1. BaCu₂GeTe₄ [Cc, no. 9], NM calculation: r²SCAN+rVV10 calculated density 5.84 g/cm3, E_coh per atom 3.65 eV/atom, D(EF) 0.013 per eV per atom